r2SCAN+rVV10 predicts that Ni-doped m-ZrO2 (P21/c), 3.12 cat% Ni, with 1.56% compensating O vacancies (fully relaxed, single Zr31NiO63 SQS) has a density of 5.765 g/cm³ and an effective polar phonon frequency of 348 cm-1.

PBEsol + Boltzmann transport with a constant mean free path predicts that Ca7Tl3N2 in Cmmm (structure optimized with r2SCAN, axes chosen so that b > a > c) (remark: not checked against measurements) has a transverse orbital magnetoresistance Δρ/ρ (averaged over three axes, with field times mean free path at 100 T nm) of 2.8 %, a transverse orbital magnetoresistance Δρ/ρ (averaged over three axes, with field times mean free path at 1000 T nm) of 50 %, a longitudinal orbital magnetoresistance Δρ/ρ (averaged over three axes, with field times mean free path at 100 T nm) of 0.74 % and a longitudinal orbital magnetoresistance Δρ/ρ (averaged over three axes, with field times mean free path at 1000 T nm) of 7.9 %.

optB88-vdW//rev-vdW-DF2 predicts that the elementary step cyclo[CH(SiH2)CHCHCHCH]* → C5H5* + SiH2* on C49-TiSi2(021) (Si termination, cell axes a < c < b) (remark: the same calculation in rev-vdW-DF2 missed its lab check) has an activation barrier from the adsorbed reactant of 0.61 eV.

r2SCAN + T-matrix and Boltzmann transport predicts that the Mg(Si) defect in 4H-SiC (4H, Si(k) site, q = -2, defect concentration 1×10²⁰ cm⁻³, free-carrier scattering neglected, directionally averaged) (remark: this method missed its lab check on dopants that give free carriers; the defect's scattering is probably a little low) has a lattice thermal conductivity at 300 K (with only the defect's force-constant change) of 287 W/(m K).

r2SCAN gives an In atom (bonded to 6 O; to 5 O without the defect; 3.69 Å from the defect) at interstitial H (charge +1; as a hydroxyl; nearest metals Zn at 2.4 Å, In at 2.6 Å, Zn at 2.6 Å, Ga at 2.7 Å and In at 2.8 Å) in amorphous In-Ga-Zn oxide (In:Ga:Zn = 2:1:1) (remark: such values missed their lab check, which had only other elements; a learned potential made the glass; includes a lasting rearrangement of the glass) a quadrupole coupling C_Q of ¹¹⁵In of 216 MHz and a field-gradient asymmetry η of 0.79.

PBEsol + a Boltzmann size-effect model gives V3PN in Cmcm (orientation-averaged, single crystal, diffuse surface scattering (p = 0)) (remark: not checked against measurements; its bulk resistivity comes from a calculation that missed its lab check; the mean free path is too short for Boltzmann transport to be reliable) a thin-film resistivity at 295 K (5 nm thick) of 93.7 μΩ cm, a thin-film resistivity at 295 K (10 nm thick) of 87.7 μΩ cm, a thin-film resistivity at 295 K (20 nm thick) of 84.9 μΩ cm and a thin-film resistivity at 295 K (50 nm thick) of 83.3 μΩ cm.

HSE06 ΔSCF on r2SCAN+rVV10 geometries gives a C atom (in CH2O2; bonded to H and 2 O, and to C of the surface) of reacted HCOOH (turned into C2H5O2 (with CH3 from the slab, on Si)) on amorphous SiO2 with 2.1 OSiMe3 and 2.1 OH per nm² (coverage 0.69 × 10¹⁴ cm⁻²) (remark: not checked against measurements; one small patch, and a learned potential made the glass; the surface is metastable, as it has a lower form; other products may be lower) a core-level C 1s binding-energy shift (relative to C bonded to H and 2 O in gaseous HCOOH) of -3.19 eV.

TASK predicts that substitutional Ti on an In site near the amorphous HfO2/amorphous In2O3 interface (3.0 angstroms inside the In2O3 (amorphous) from interface 1) (remark: one site in one model; shallow levels aren't counted) has a stable charge with the Fermi level at the VBM of amorphous In2O3 of 3 e and a stable charge with the Fermi level at the CBM of amorphous In2O3 of 1 e.

r2SCAN predicts that an O atom (neighbours Ga at 1.79 Å (which has 4 O), Zn at 1.98 Å (3 O), In at 2.11 Å (6 O); 3.61 Å from the defect) at an O vacancy holding one H (charge -1; as H on metal; the missing O was bonded to 1 In, 1 Ga and 2 Zn; nearest metals Ga at 2.0 Å, In at 2.1 Å, Zn at 2.3 Å, Zn at 2.4 Å and In at 3.6 Å) in amorphous InGaZnO4 (a-InGaZnO4) (remark: such values missed their lab check; a learned potential made the glass; it may ionize in a larger cell; metals trap two of the electrons, and in HSE06 such forms are almost never as stable as charge +1) has a quadrupole coupling C_Q of ¹⁷O of 4.54 MHz and a field-gradient asymmetry η of 0.78.

LC-ωPBE-D3(BJ)/SMD//B3LYP-D4 gives the Ge-O hydrolysis step in acidic wet etching of GeO2 (modeled by the Ge(OH)3-OGeH3 cluster) with aqueous H3O⁺ (associative attack at 1 molar etchant, with 3 more water molecules included explicitly) (remark: this method missed its lab check; the change with temperature is unreliable; probably too high, as the hydronium must stay beside the bond) a log10 of the Eyring rate per bond in s⁻¹ (80 °C, 1 mol/L of etchant) of 2.4 and a log10 of the Eyring rate per bond in s⁻¹ (160 °C, 1 mol/L of etchant) of 2.2.

ωB97M-V//ωB97X-D3(BJ) predicts that e + C6F6 → F + C6F5+ + 2e (dissociative ionization, gas phase) (parent molecule: hexafluorobenzene) (remark: a ground state's spin is unsure; spin-contaminated) has a thermochemical threshold energy at 0 K of 14.94 eV.

ωB97X-D3(BJ) gives gaseous GaH3(py)⁺ (doublet, cation of: trihydrido(pyridine)gallium) a shortest Ga-H distance (center to ligand) of 1.533 Å, a longest Ga-H distance (center to ligand) of 1.665 Å, a Ga-N distance of 1.972 Å, a smallest H-Ga-H angle of 59 degrees, a largest H-Ga-H angle of 131 degrees and a smallest H-Ga-N angle of 106 degrees.

rev-vdW-DF2 gives Mo(OH)Cl4* + H* -> MoCl4* + H2O* on Mo (321) (remark: this method puts whole depositions too far uphill) a reaction energy (each species adsorbed separately) of 0.88 eV.

HSE06 ΔSCF on r2SCAN+rVV10 geometries predicts that an In atom (bonded to N and 2 C) of gaseous (bis(trimethylsilyl)amido)diethylindium (InEt2(hmds)) (free molecule) (remark: its lab check passed, but lacked some of these elements) has a core-level In 3d5/2 binding-energy shift (relative to In bonded to 3 C in gaseous InMe3) of -0.22 eV.

r2SCAN + SOC + Boltzmann transport with a constant mean free path predicts that CsTe2O6 in Fd-3m (r2SCAN structure) (remark: the same calculation in r2SCAN missed its lab check; its Fermi surface is small, so slight doping could change this greatly; the mean Hall coefficient's sign depends on the scattering that is assumed) has an ordinary weak-field Hall coefficient at 295 K (negative if electron-like) of 47.5 ×10⁻¹⁰ m³/C.

HSE06 ΔSCF predicts that a Si atom (bonded to 1 O at 1.66 Å and 3 Si at 2.38 to 2.40 Å; 0.6 Å into the Si from the Si/SiO2 interface at the channel's lower face) in a stack of HfO2/SiO2/Si(110) (remark: atoms' shifts narrowly missed their lab check; one small model of the interface; the frozen core made Si's shifts 12% too large in test molecules) has a core-level Si 2p binding-energy shift (relative to the mean line inside the Si) of 0.87 eV.